Simulation summary

At the PBEsol level, C54 TiGe2 in Fddd shows an electrical resistivity at 300 K of 13.1 μΩ-cm. In experiments on it, the resistivity is 20 μΩ cm.
According to PBEsol, orthorhombic W<sub>2</sub>IrPt in Cmmm has an electrical resistivity at 300 K of 14.2 μΩ-cm.
At the r2SCAN level, AuCd-type MoPt shows an electrical resistivity at 300 K of 18.0 μΩ-cm.
At the r2SCAN level, tetragonal LaCu<sub>2</sub>GeSi in I4mm shows an electrical resistivity at 300 K of 14.2 μΩ-cm.
According to r2SCAN, fluorite-type NiSi<sub>2</sub> (ε<sub>biax</sub> = -0.75% in the (110) plane) has an electrical resistivity at 300 K of 11.4 μΩ-cm. In the lab, unstrained NiSi2 (Fm-3m) shows a resistivity of 50 μΩ cm (approximate).
According to r2SCAN, Y2Pt3PdZn2 in P3m1 has an electrical resistivity at 300 K of 15.3 μΩ-cm.
At the r2SCAN level, PtAg2Cu in Cmmm (on the lattice of PtPd2Cu) shows an electrical resistivity at 300 K of 2.8 μΩ-cm.
According to r2SCAN, orthorhombic RuIr in Pmma has an electrical resistivity at 300 K of 8.1 μΩ-cm.
According to r2SCAN, Ta3Pt in Pm-3n (remark: doubtful) has an electrical resistivity at 300 K of 167.0 μΩ-cm.
According to PBEsol, tetragonal LaPt<sub>4</sub>Zn<sub>2</sub> in I4/mmm has an electrical resistivity at 300 K of 28.8 μΩ-cm.
At the PBEsol level, tetragonal LaPdGeN in P4/nmm shows an electrical resistivity at 300 K of 35.6 μΩ-cm.
At the PBEsol level, TiHf2NbC4 in Pmm2 (on the lattice of TiTa2NbC4) shows an electrical resistivity at 300 K of 13.9 μΩ-cm.